First-principles data

crystal  case  theory  remark  result
bare W(110) slab  bis(ethylcyclopentadienyl)ruthenium adsorbed on a full inhibitor layer of butanethiol (bound by BuSH → C4H9* + S* + ½ H2; 2.7 per nm²), 10 Pa gas pressure, 1.48 nm² cell  transition-state theory on optB88-vdW//r2SCAN+rVV10  not checked against measurements; with estimated vibrations  log10 of the equilibrium fractional coverage of the molecular (non-dissociated) precursor state at 250 °C, ignoring its reactions -4.4
clean TiN(100)  MoF6 adsorbed on a full inhibitor layer of butanal (bound by butanal → C4H7O* + ½ H2; 5.6 per nm²), less one molecule per cell,, 10 Pa gas pressure, 1.78 nm² cell  transition-state theory on optB88-vdW//r2SCAN+rVV10  not checked against measurements; with estimated vibrations  log10 of the equilibrium fractional coverage of the molecular (non-dissociated) precursor state at 400 °C, ignoring its reactions 0.0
amorphous SiO2 with 4.1 F per nm²  (dimethylamino)trimethylsilane adsorbed, 1.45 nm² cell, gas at 10 Pa  transition-state theory on r2SCAN+rVV10  not checked against measurements; one patch of a glass that a learned potential made; the slab has a lower form  log10 of the equilibrium fractional coverage of the molecular (non-dissociated) precursor state at 250 °C, ignoring its reactions -8.4
β-Si3N4(0001) with 6.0 OH/nm² and 6.0 NH/nm²  butanethiol adsorbed, 10 Pa gas pressure, 1.50 nm² cell  transition-state theory on ωB97M-V//r2SCAN+rVV10  not checked against measurements; the slab has a lower form  log10 of the equilibrium fractional coverage of the molecular (non-dissociated) precursor state at 250 °C, ignoring its reactions -7.5
amorphous HfO2 with 6.7 OH/nm²  trichloro(cyclopentadienyl)hafnium adsorbed on a full inhibitor layer of bis(dimethylamino)dimethylsilane (bound by SiMe2(NMe2)2 + H* → SiC4H12N* + C2H7N; 1.7 per nm²), 10 Pa gas pressure, 1.19 nm² cell  transition-state theory on HSE06-D3(BJ)//r2SCAN+rVV10  not checked against measurements; one patch of a glass that a learned potential made; with estimated vibrations  log10 of the equilibrium fractional coverage of the molecular (non-dissociated) precursor state at 250 °C, ignoring its reactions -7.6
bare Ru(0001) slab  trichloro(cyclopentadienyl)hafnium adsorbed on a full inhibitor layer of bis(dimethylamino)dimethylsilane (bound by SiMe2(NMe2)2 → SiC6H17N2* + ½ H2; 1.9 per nm²), less one molecule per cell,, 10 Pa gas pressure, 1.57 nm² cell  transition-state theory on r2SCAN+rVV10  not checked against measurements; with estimated vibrations  log10 of the equilibrium fractional coverage of the molecular (non-dissociated) precursor state at 250 °C, ignoring its reactions 0.0
bare Cu(111) slab  RuO4 adsorbed on a full inhibitor layer of butylphosphonic acid (bound by BuPO3H2 → PC4H10O3* + ½ H2; 5.4 per nm²), less one molecule per cell,, 10 Pa gas pressure, 1.48 nm² cell  transition-state theory on optB88-vdW//r2SCAN+rVV10  not checked against measurements; it binds more strongly between the inhibitors; the adsorbed precursor is ionized, so this holds only at about one per cell; the reference layer relaxed to a lower form; with estimated vibrations  log10 of the equilibrium fractional coverage of the molecular (non-dissociated) precursor state at 250 °C, ignoring its reactions -4.6
bare Mo(110)  MoO2Cl2 adsorbed on a full inhibitor layer of chlorotrimethylsilane (bound by SiMe3Cl → SiC3H9* + Cl*; 2.0 per nm²), less one molecule per cell,, 1.54 nm² cell, gas at 10 Pa  transition-state theory on rev-vdW-DF2//r2SCAN+rVV10  not checked against measurements; with estimated vibrations  log10 of the equilibrium fractional coverage of the molecular (non-dissociated) precursor state at 400 °C, ignoring its reactions 0.0